DFT-PBEsol predicts that a Ti atom occupying an In lattice site in InAl4BAs6 [P3m1, #156] (1/4 substitution) (remark: doubtful: the moment doesn't fit the electron count, so bands are partly filled on this k-mesh) has a net spin moment of the cell of 0.778 μB and a largest spin moment on one atom of 0.472 μB. MS0 predicts that the neutral Mn self-interstitial in Na2CdMnCl6 [R3, #146] (30-atom supercell) has a net spin moment of the cell of 20 μB and a largest spin moment on one atom of 4.553 μB. DFT-PBEsol gives the neutral O self-interstitial in Rb4CuSi2O7 [P-1, #2] (28-atom supercell) a net spin moment of the cell of 2 μB and a largest spin moment on one atom of 0.549 μB. r2SCAN+D3(BJ)-ATM predicts that a neutral missing Zn atom (site 3 of 4) in Mg4Zn4S7Se [P3m1, #156] (48-atom supercell) has a net spin moment of the cell of 1.981 μB and a largest spin moment on one atom of 0.332 μB. DFT (LDA) predicts that a neutral missing Zn atom in MgZnS2 [P-4m2, #115] (+1.5% biaxial strain in the (001) plane, 32-atom supercell) (remark: doubtful: the moment doesn't fit the electron count, so bands are partly filled on this k-mesh) has a net spin moment of the cell of 0.948 μB and a largest spin moment on one atom of 0.182 μB. DFT-r2SCAN predicts that a neutral Sn vacancy in ZnSnSiO5 [Amm2] (48-atom cell) (remark: doubtful) has a net spin moment of the cell of 0.000 μB. AK13 predicts that a N atom occupying an O lattice site (site 3 of 4) in Mg5ZnO6 [Pmmm, #47] (1/24 substitution) has a net spin moment of the cell of 0.996 μB and a largest spin moment on one atom of 0.395 μB. HSE03 gives a neutral B interstitial in CoNiInSb [Pmma] (32-atom cell) (remark: doubtful) a net spin moment of the cell of 10.95 μB. DFT-PBEsol gives a neutral missing Rb atom in Rb2CuTaS4 [Fddd, #70] (32-atom supercell) a net spin moment of the cell of 0.921 μB and a largest spin moment on one atom of 0.092 μB. DFT (LDA) predicts that a Cd atom occupying a Ga lattice site in MgGa2SiN4 [I-42m, #121] (1/10 substitution) has a net spin moment of the cell of 1 μB and a largest spin moment on one atom of 0.101 μB. optB88-vdW gives O substituting for F in Na2TiF6 [P-31m] (1 in 18) a net spin moment of the cell of 1 μB and a largest spin moment on one atom of 0.928 μB. DFT-r2SCAN gives a Cd atom occupying an Ag lattice site (site 2 of 2) in LiAg2SbSe4 [I-4, #82] (1/8 substitution) (remark: doubtful) a net spin moment of the cell of 0.334 μB and a largest spin moment on one atom of 0.020 μB. DFT (LDA) gives a neutral Al-on-As antisite (site 3 of 6) in In4Al3PAs6 [R3m, #160] (42-atom supercell) (remark: doubtful: the moment doesn't fit the electron count, so bands are partly filled on this k-mesh) a net spin moment of the cell of 0.549 μB and a largest spin moment on one atom of 0.146 μB. DFT (LDA) predicts that a Co atom occupying a Pd lattice site in Ba4PdP2 [I-42d, #122] (1/4 substitution) (remark: doubtful) has a net spin moment of the cell of 1.026 μB. r2SCAN+rVV10 predicts that a Si atom occupying a Sb lattice site in FrMnSb [P4/nmm, #129] (1/8 substitution) has a net spin moment of the cell of 0.977 μB and a largest spin moment on one atom of 4.376 μB. r2SCAN+D4 predicts that a neutral P vacancy (site 1 of 3) in Al4B3P3As4 [R3m] (56-atom cell) (remark: doubtful) has a net spin moment of the cell of 1 μB. MS1 predicts that Zn substituting for Cu in 2H-YCuO2 [P63/mmc] (1 in 8) has a net spin moment of the cell of 1 μB and a largest spin moment on one atom of 0.176 μB. DFT-PBEsol predicts that Cu substituting for Mg in Mg2GaPN4 [Pmn21] (25% Cu) has a net spin moment of the cell of 0.981 μB and a largest spin moment on one atom of 0.411 μB. DFT-HSE06 gives a neutral missing Ti atom in TiMnIrGe [F-43m, #216] (32-atom supercell) (remark: doubtful) a net spin moment of the cell of 4 μB and a largest spin moment on one atom of 1.615 μB. DFT (LDA) gives a Sb atom occupying a W lattice site in scheelite-type calcium tungstate (Sb doping level: 12.5%) a net spin moment of the cell of 0.970 μB and a largest spin moment on one atom of 0.086 μB. GAM predicts that a neutral missing Ge atom in half-Heusler NbIrGe (48-atom supercell) (remark: doubtful: the moment doesn't fit the electron count, so bands are partly filled on this k-mesh) has a net spin moment of the cell of 1.835 μB and a largest spin moment on one atom of 0.136 μB. DFT-PBEsol predicts that Ga substituting for Te in Cs2TeO3 [P3] (1 in 6) has a net spin moment of the cell of 1 μB and a largest spin moment on one atom of 0.254 μB. DFT (LDA) gives a neutral missing Se atom in Hf2ZrS4Se2 [P-3m1, #164] (36-atom supercell) (remark: doubtful: the moment doesn't fit the electron count, so bands are partly filled on this k-mesh) a net spin moment of the cell of 1.519 μB and a largest spin moment on one atom of 0.374 μB. r2SCANh gives a Ru atom occupying a Fe lattice site (site 1 of 3) in Fe4OF7 [Imm2, #44] (1/12 substitution) a net spin moment of the cell of 5 μB and a largest spin moment on one atom of 3.906 μB. SCAN+rVV10 predicts that a Cd atom occupying a Cr lattice site (site 1 of 4) in KCr3S5 [C2/m, #12] (1/12 substitution) (remark: not the ground state) has a net spin moment of the cell of 32 μB and a largest spin moment on one atom of 3.022 μB. DFT-PBEsol gives a neutral missing F atom (site 1 of 3) in BaTiF5 [C2/c, #15] (42-atom supercell) a net spin moment of the cell of 7 μB and a largest spin moment on one atom of 0.857 μB. DFT-PBEsol predicts that a neutral Bi vacancy in BiSO [I4/mmm] (30-atom cell) (remark: doubtful: the moment doesn't fit the electron count, so bands are partly filled on this k-mesh) has a net spin moment of the cell of 1.14 μB and a largest spin moment on one atom of 0.070 μB. DFT-PBEsol predicts that a Pt atom occupying an Al lattice site in magnesium aluminate [I4_1/amd, #141] (1/8 substitution) has a net spin moment of the cell of 0.999 μB and a largest spin moment on one atom of 0.564 μB. DFT-r2SCAN predicts that the neutral H self-interstitial in Sr2PtH6 [Cmce, #64] (36-atom supercell) (remark: doubtful) has a net spin moment of the cell of 0.333 μB and a largest spin moment on one atom of 0.091 μB. AM05 predicts that a Fe atom occupying a Ta lattice site in M-type lutetium tantalate [C2/c, #15] (1/4 substitution) has a net spin moment of the cell of 3 μB and a largest spin moment on one atom of 2.229 μB. DFT-r2SCAN gives a Se atom occupying a Cl lattice site in MgO8Cl2 [P2_1/c, #14] (1/8 substitution) a net spin moment of the cell of 1 μB and a largest spin moment on one atom of 0.641 μB. AK13 gives an In atom occupying a Ni lattice site in nickel tungstate [P2/c, #13] (1/4 substitution) (remark: not the ground state) a net spin moment of the cell of 5 μB and a largest spin moment on one atom of 1.577 μB.